CdPbF6 (R-3), on the lattice of ZnPbF6 | HSE06+BSE | Eb (lowest direct exciton): 1.164 eV | refractive index at λ = 589 nm from the Bethe–Salpeter equation: 1.734
Cu6TaVSe8 (P-4m2, no. 115) | HSE06 | formation energy: -0.6 eV atom⁻¹
ZrTiIr (Imma, no. 74) | PET-OMAD-S (machine-learned potential) (remark: without LO-TO splitting) | top zone-centre optical mode: 330 1/cm
GePb3C3Sn (Amm2, no. 38) | HISS | Debye temperature derived from elastic moduli: 299.9 K
Ti6Nb4CoPd (I4/mmm, no. 139), +1.5% isotropic strain within the (110) plane | MACE-MPA-0 (machine-learned potential) | min. optical phonon freq. at Γ (imag. as negative): 70.39 1/cm
ScNiAl (P-62m, no. 189) | HSE06 | density of states within about 0.2 eV of the Fermi energy: 0.599 states/eV per atom
ordered Ta0.5Nb0.5 (Cmme, no. 67) | AM05 | formation energy: 0.0 eV atom⁻¹
ZnGa6SnN8 (P-42m) | PBEsol | G_Hill: 91.75 GPa | isotropic Young's modulus in the Voigt–Reuss–Hill (VRH) scheme: 234.5 GPa | elastic modulus C11: 251.5 GPa | elastic modulus C12: 142.3 GPa | elastic modulus C13: 139.8 GPa